GGA-PBEsol gives Pb5SSe2Te2 (R-3m) (R-3m site ordering, fraction of unlike pairs = 43%) a formation energy of -0.47 eV/atom.
SevenNet-l3i5 (machine-learned potential) gives Pd2Cu5 (C2/c) a formation energy of -0.10 eV/atom.
rVV10 predicts that C17H10N5O8S4 (P-1) has a formation energy of -0.19 eV/atom.
GGA-PBEsol gives BaMg5Ni2 (Immm) a formation energy of -0.06 eV/atom.
rev-vdW-DF2 gives ordered W0.5Mo0.5Te2 (Amm2) a formation energy of -0.14 eV/atom.
HSE06 hybrid DFT predicts that CsHgTlCl6 (P312) has a formation energy of -1.05 eV/atom.
HSE06 hybrid DFT predicts that CuZn2AlTe4 (Aem2) has a formation energy of -0.55 eV/atom.
GGA-PBEsol predicts that Cu4CdHgSn2Se4Te4 (Amm2) has a formation energy of -0.21 eV/atom.
rVV10 predicts that CoAg7 (Fm-3m) (remark: not the ground state) has a formation energy of 0.17 eV/atom.
WC predicts that Mg2La3YO8 (Amm2) (remark: doubtful: it includes the strain energy of another functional's geometry) has a formation energy of -3.39 eV/atom.
rVV10 gives C5Cl3BrOS (P21/c) a formation energy of -0.23 eV/atom.
DFT-LDA predicts that HfTaSi2C4 (P3m1) (remark: doubtful: it includes the strain energy of another functional's geometry) has a formation energy of -0.04 eV/atom.
GGA-PBEsol predicts that ScV2Ga4 (I4/mmm) has a formation energy of -0.47 eV/atom.
OFR2 predicts that ScNbInC (P-3m1) has a formation energy of -0.61 eV/atom.
HSE06 hybrid DFT predicts that Ti4Nb4Mo4CoCu3 (P-43m) has a formation energy of -0.03 eV/atom.
r2SCAN+rVV10 gives WRh3 (I4/mmm) a formation energy of -0.23 eV/atom.